When inverse perovskite Ti₃InC is calculated with PET-OMAD-S (machine-learned potential), the isotropic aggregate V_P is 6.447 km s⁻¹, the shear sound speed (polycrystalline) is 3.610 km s⁻¹ and the θ_D^el is 487.2 K.
When MgZnO2 (R-3m) (+1.6% uniaxial strain along [1-100]) is calculated with DFT (PBEsol), the isotropic aggregate V_P is 7.242 km s⁻¹, the shear sound speed (polycrystalline) is 3.951 km s⁻¹ and the θ_D^el is 617.2 K.
When Ir1 Pt1 (P4/mmm, no. 123) is calculated with DFT (PBEsol), the isotropic aggregate V_P is 4.875 km s⁻¹, the shear sound speed (polycrystalline) is 2.530 km s⁻¹ and the θ_D^el is 345.6 K.
When Ga1 Li1 (Fd3̄m, no. 227) is calculated with DFT (PBEsol), the isotropic aggregate V_P is 4.556 km s⁻¹, the shear sound speed (polycrystalline) is 2.708 km s⁻¹ and the θ_D^el is 365.7 K.
We ran PET-OMAD-S (machine-learned potential) on Al3 B1 P4 (P4̄3m, no. 215) and found that its isotropic aggregate V_P is 8.142 km s⁻¹, its shear sound speed (polycrystalline) is 4.541 km s⁻¹ and its θ_D^el is 574.5 K.
We ran DFT (PBEsol) on Nb1 W3 (Fm3̄m, no. 225) and found that its isotropic aggregate V_P is 5.279 km s⁻¹, its shear sound speed (polycrystalline) is 2.802 km s⁻¹ and its θ_D^el is 369.8 K.
We ran PET-OMAD-S (machine-learned potential) on B2 YAu and found that its isotropic aggregate V_P is 3.563 km s⁻¹, its shear sound speed (polycrystalline) is 1.799 km s⁻¹ and its θ_D^el is 213.3 K.
We ran DFT (PBEsol) on B20 CoSi (P2₁3, no. 198) and found that its isotropic aggregate V_P is 7.763 km s⁻¹, its shear sound speed (polycrystalline) is 4.323 km s⁻¹ and its θ_D^el is 653.4 K. Measurements on it find a Debye temperature of 625 K (B20, from elastic constants).
We ran PET-OMAD-S (machine-learned potential) on A15 Ta₃Sb and found that its isotropic aggregate V_P is 4.484 km s⁻¹, its shear sound speed (polycrystalline) is 2.429 km s⁻¹ and its θ_D^el is 308.0 K.
When YNiSb (F-43m) is calculated with PET-OMAD-S (machine-learned potential), the isotropic aggregate V_P is 4.896 km s⁻¹, the shear sound speed (polycrystalline) is 2.828 km s⁻¹ and the θ_D^el is 341.2 K.
When CsAu (Pm-3m) is calculated with PET-OMAD-S (machine-learned potential), the isotropic aggregate V_P is 1.860 km s⁻¹, the shear sound speed (polycrystalline) is 1.044 km s⁻¹ and the θ_D^el is 104.8 K. In the lab, CsAu (Pm-3m) shows a Debye temperature of 72 K (CsCl type, from Moessbauer data, at 1 bar, Au-197 Moessbauer).
We ran DFT (PBEsol) on niningerite (MgS) (+3% shear strain between [110] and [001]) and found that its isotropic aggregate V_P is 7.501 km s⁻¹, its shear sound speed (polycrystalline) is 4.515 km s⁻¹ and its θ_D^el is 573.9 K.
We ran PET-OMAD-S (machine-learned potential) on A15 Zr₃Au and found that its isotropic aggregate V_P is 4.533 km s⁻¹, its shear sound speed (polycrystalline) is 2.500 km s⁻¹ and its θ_D^el is 304.6 K.
We ran PET-OMAD-S (machine-learned potential) on Ni1 Sc1 (Pm3̄m, no. 221) and found that its isotropic aggregate V_P is 5.528 km s⁻¹, its shear sound speed (polycrystalline) is 2.872 km s⁻¹ and its θ_D^el is 386.3 K.
When Ag1 Al1 Li2 (F4̄3m, no. 216) is calculated with PET-OMAD-S (machine-learned potential), the isotropic aggregate V_P is 4.644 km s⁻¹, the shear sound speed (polycrystalline) is 2.555 km s⁻¹ and the θ_D^el is 342.8 K.
When gamma-CuI is calculated with PET-OMAD-S (machine-learned potential), the isotropic aggregate V_P is 3.398 km s⁻¹, the shear sound speed (polycrystalline) is 1.594 km s⁻¹ and the θ_D^el is 179.4 K. In the lab, it shows a longitudinal speed of sound of 2.797 km/s (zincblende, single crystal, 300 K, Hill average of single-crystal constants, ultrasonic pulse) and a Debye temperature of 181 K (zincblende).